ZrInSn(0 1 0) [Cmcm]; r2SCAN; γ_surf 0.97 J m⁻²
Ag2CdGeS4 [Pmn21], (010) surface; r2SCAN+rVV10; electron affinity (semilocal DFT) 4.53 eV; depth of the valence band maximum below the vacuum level in semilocal DFT 5.67 eV
CsCl-type MgPd(1 1 1) [Pm3̄m]; r2SCAN; γ_surf 1.41 J m⁻²
CaNbO3 [Pnma], interstitial C; r2SCAN; E_b of one added C atom -2.69 eV; volume change on inserting one C atom 6.0 Å3; net cell magnetic moment change ΔM for one added C atom 0.21 μB
TiBe8Sn7As16 [I-4]; r2SCANh; magnetization M 0.00 μB/atom
NaMg₃₀AlO₃₂ [P4/mmm]; r2SCAN; magnetization M 0.00 μB/atom
DyCoCd(0 1 0) [Cmcm]; r2SCAN; γ_surf 1.03 J m⁻²
NaMgAu₅ [I4̄m2]; r2SCAN; enthalpy of formation -0.35 eV per atom
SnGeF₆ [I4/mcm], without spin polarization; r2SCAN0; enthalpy of formation -2.60 eV per atom
CdSbAs(112̄0) [P3m1]; r2SCAN+rVV10; ionization energy 4.31 eV
NaTi5Te10 [P-1]; r2SCAN+rVV10; magnetization M 0.00 μB/atom
Ba2Zr2O5 [P4/mmm], (001) surface; r2SCAN; CH₄ adsorption energy ΔE_ads in the molecular state from r2SCAN -0.11 eV
Sc₂BiTe [R3̄m]; r2SCAN; volume 26.3 A^3/atom
ScSbSe3 [R3m]; rev-vdW-DF2; magnetization M 0.00 μB/atom
haydeeite (Cu₃Mg(OH)₆Cl₂); r2SCAN+U+rVV10 (remark: the magnetic order is undecided); magnetization M 0.17 μB/atom
CaZn₂P₂ [P3̄m1]; r2SCAN+rVV10; magnetization M 0.00 μB/atom
Ti₃NbIn₂N₂(0001) [P3m1]; the study of adsorption in HSE06+D4 (starting from r2SCAN's structures); adsorption energy ΔE_H calculated with HSE06+D4 -1.39 eV
YHf₃N₄ [P6₃/mmc]; r2SCAN; shear modulus 161 GPa; Young's modulus of elasticity 396 GPa
BaPd5Sn3 [Cmcm]; r2SCAN; enthalpy of formation -0.64 eV per atom
PrMnSi2 [Cmcm]; r2SCAN; bulk modulus B_0 83 GPa
Ta7Nb [I4/mmm]; r2SCAN; bulk modulus B_0 200 GPa
defect chalcopyrite CdAl2S4 [I-4], neutral S vacancy, S-rich; HSE06; energy of formation 3.64 eV
BaLa₂O₄ [Fd3̄m]; r2SCAN; calculated band gap 3.95 eV
CaLaFeSnO₆(1 1 1) [Pc]; r2SCAN; γ_surf 1.26 J m⁻²